Task: estimate the LAK result for a neutral Ta vacancy (site 2 of 2) in KLiTa2O6 [C2] (30-atom cell, from the pure elements) (remark: doubtful: it includes the strain energy of another functional's geometry).
Answer: defect formation enthalpy ΔHf 17.21 eV